ordered Cd0.75Zn0.25S [P3m1, trigonal] / PET-OMat-S (machine-learned potential) / formation energy -0.67 eV/atom
Ge2Si5C [Pmm2] / PET-OMat-S (machine-learned potential) / lowest optical phonon at the zone centre (negative if imaginary) 94.20 cm⁻¹